DFT results

Within DFT-HSE06, MgGeN2O8 (space group C2/m) is found to have a calculated smallest valence-to-conduction band gap at the same k-point of 3.906 eV.
Within DFT-HSE06, rhombohedral InGa6P5As2 (space group R3m, no. 160) (-1.5% uniaxial strain along [11-20]) is found to have a calculated smallest valence-to-conduction band gap at the same k-point of 1.227 eV, a strain-induced change in total energy of 2.048 meV atom⁻¹ and a tension-positive uniaxial stress of -2.018 GPa.
Within DFT-HSE06, monoclinic SrTa2S5O (space group Cm, no. 8) (-1% uniaxial strain along [001]) is found to have a calculated smallest valence-to-conduction band gap at the same k-point of 2.158 eV.
Within SCAN, orthorhombic GaAl4N5 (space group Immm, no. 71) (at 9 GPa) is found to have a calculated smallest valence-to-conduction band gap at the same k-point of 4.354 eV.
Within DFT-HSE06, Co2NiSi3P6 (space group C2) (+2.4% biaxial strain in the (010) plane) (remark: doubtful) is found to have a calculated smallest valence-to-conduction band gap at the same k-point of 0.477 eV.
tetragonal KCuCl2 (space group I-42d, no. 122) (+1.5% biaxial strain in the (001) plane) was studied in DFT-HSE06, where its calculated smallest valence-to-conduction band gap at the same k-point equals 2.982 eV.
monoclinic CdZn4O5 (space group C2/m, no. 12) was studied in DFT-PBEsol, where its calculated smallest valence-to-conduction band gap at the same k-point equals 0.766 eV.
tetragonal CsRbK2OI2 (space group I4mm, no. 107) was studied in DFT-r2SCAN, where its calculated smallest valence-to-conduction band gap at the same k-point equals 1.814 eV.